DFT results

Formula & Space group & Method & Atomic volume [Å^3/atom] \\
\hline
KNdO2 & R-3m & r2SCAN & 17.7 \\